Calculated properties

[PBEsol] monoclinic MgBe2Te3 [Cc]: polycrystalline transverse sound velocity = 2.330 km/s, Debye temperature from elastic constants = 263.1 K